Simulation summary

Compound	Symmetry	Functional	Net magnetic moment [μB/atom]
Rb<sub>2</sub>MoOBr<sub>5</sub>	I4mm	DFT (LDA)	0.11